DFT results

Q: What does HSE06 give for a gate stack of 2 nm HfO$_2$ on 1.3 nm SiO$_2$ with isolated Sn dopants in the HfO$_2$?
A: The E$_{bind}$ is 0.000 eV.